We ran r²SCAN on tetragonal Mn<sub>2</sub>NiGa and found that its magnetic moment is 0.15 μB per atom. When Co4 Zn5 in #139 is calculated with r²SCAN, the unscreened plasma energy of the conduction electrons is 6.36 eV, the lowest-energy plasmon is 13.92 eV, the solar absorptance α<sub>s</sub> (opaque) is 38 %, the fraction of daylight transmitted by a 10-nm-thick film is 28 %, the width of the photon-energy range with hyperbolic dispersion is 0.00 eV and the interband ε<sub>2</sub> averaged over 800–2500 nm is 21. We ran HSE on Co1 F8 Li6 in #225 and found that its computed electronic band gap is 5.03 eV. When 119Sn Mössbauer spectroscopy of Ba1 Cl8 Pb1 Sn2 in #2 is calculated with r²SCAN+rVV10, the isomer shift (IS) at the Sn site relative to CaSnO<sub>3</sub> or SnO<sub>2</sub> is 3.94 mm/s, the quadrupole splitting ΔE<sub>Q</sub> of Sn is 0.83 mm/s, the electric field gradient V<sub>zz</sub> at Sn is -9.87 ×10²¹ V/m² and the EFG asymmetry parameter η at the Sn site is 0.31. When Na5Zr2F13 in C2/m is calculated with r²SCAN, the electron density-of-states effective mass is 6.6 m₀, the N<sub>c</sub> at room temperature is 4.2e+20 cm^-3, the energy separation to the next conduction band is 0.09 eV, the effective mass of holes is 6.3 m₀, the valence band DOS mass is 15 m₀ and the effective DOS N<sub>v</sub> (T = 300 K) is 1.5e+21 cm^-3. When F8 Ra2 Tc1 in #12 is calculated with r²SCAN, the first-neighbor distance r(Tc–F) is 1.92 Å and the first-neighbor distance r(Ra–F) is 2.64 Å. When Mg2IrGe2 in C2/m is calculated with r²SCAN, the plasma frequency ω<sub>p</sub> is 4.81 eV, the root mean square (RMS) electron velocity on the Fermi surface is 7.58 ×10⁵ m/s, the ρ·λ is 16.8 ×10⁻¹⁶ Ω m², the minimum plasma energy ħω_p is 3.54 eV, the largest principal plasma frequency is 5.87 eV and the figure of merit ρλ along the optimal transport axis is 11.8 ×10⁻¹⁶ Ω m². When Ba1 Bi2 Rh1 in #63 is calculated with r²SCAN+rVV10, the imaginary part of the dielectric constant due to interband transitions at 0.5 eV is 45, the imaginary part of the dielectric constant due to interband transitions at 0.75 eV is 37, the imaginary part of the dielectric constant due to interband transitions at 1 eV is 25, the imaginary part of the dielectric constant due to interband transitions at 1.25 eV is 20, the imaginary part of the dielectric constant due to interband transitions at 1.5 eV is 17 and the imaginary part of the dielectric constant due to interband transitions at 2 eV is 15. When VOF in Ama2 is calculated with r²SCAN+U, the per-atom electron population of the occupied V(3d) states is 3.1, the centre of gravity of the occupied V 3d states with respect to the top of the valence band is -2.59 eV, the per-atom electron population of the occupied O(2p) states is 5.0, the centre of gravity of the occupied O 2p states with respect to the top of the valence band is -4.37 eV, the per-atom electron population of the occupied F(2p) states is 5.6 and the centre of gravity of the occupied F 2p states with respect to the top of the valence band is -6.64 eV. When As2 Au1 Pd5 in #71 is calculated with r²SCAN, the per-atom electron population of the occupied As(4p) states is 3.4 and the band center ε_4p − E<sub>F</sub> of occupied As states is -4.64 eV. When Ca1 La7 in #225 is calculated with r²SCAN, the average Ca Bader charge is 1.05 e and the average La Bader charge is -0.15 e. When TlAlSn2F8 in P-1 is calculated with r²SCAN, the CBM effective mass is 1.30 m₀. When Er2Fe2Si2C in C2/m is calculated with r²SCAN, the bulk modulus is 113 GPa. When Cr1 P1 Te1 in #198 is calculated with r²SCAN, the volume per atom is 20.3 Å3/atom. When Co1 F6 Rb1 V1 in #15 is calculated with r²SCAN+U, the first-neighbor distance r(V–F) is 1.91 Å, the first-neighbor distance r(Co–F) is 1.99 Å and the first-neighbor distance r(Rb–F) is 2.93 Å. We ran r²SCAN on LiRh3Cd4 in I4/mmm and found that its imaginary part of the dielectric constant due to interband transitions at 3 eV is 8.7 and its imaginary part of the dielectric constant due to interband transitions at 5 eV is 5.1. We ran r²SCAN on Ti2Fe3Ga in P63/mmc and found that its bulk modulus is 141 GPa. When YbIrGe3 in I4mm is calculated with r²SCAN, the Yb 5d partial density of states at the Fermi level per eV per Yb atom is 0.20, the Yb 4f partial density of states at the Fermi level per eV per Yb atom is 0.88, the Ir 5d partial density of states at the Fermi level per eV per Ir atom is 0.30, the Ge 4s partial density of states at the Fermi level per eV per Ge atom is 0.041 and the Ge 4p partial density of states at the Fermi level per eV per Ge atom is 0.19. When B2 Ca1 Rh1 Ru1 in #119 is calculated with r²SCAN, the ⟨V<sub>Bader</sub>⟩(Ca) is 13.9 Å³, the ⟨V<sub>Bader</sub>⟩(Ru) is 19.3 Å³, the ⟨V<sub>Bader</sub>⟩(Rh) is 19.0 Å³ and the ⟨V<sub>Bader</sub>⟩(B) is 12.0 Å³. When Nb3 Si2 Ti3 in #155 is calculated with r²SCAN, the magnetisation μ<sub>0M</sub> is 0.093 T and the spin polarization at E<sub>F</sub> is 5 %. When Al2 La1 Pt2 in #139 is calculated with r²SCAN, the average La Bader charge is 1.67 e, the average Pt Bader charge is -2.71 e and the average Al Bader charge is 1.87 e. We ran r²SCAN+rVV10 on Pd1 Te6 V2 in #12 and found that its volume per atom is 26.0 Å3/atom. When B1 HoAs is calculated with r²SCAN, the elastic tensor component C<sub>11</sub> is 202 GPa, the elastic tensor component C<sub>12</sub> is 26.4 GPa and the elastic tensor component C<sub>44</sub> is 47.3 GPa. We ran r²SCAN+rVV10 on Er1 K1 S2 in #166 and found that its S NQCC (absolute value) is 0.179 MHz and its frequency of the uppermost S NQR line is 0.090 MHz.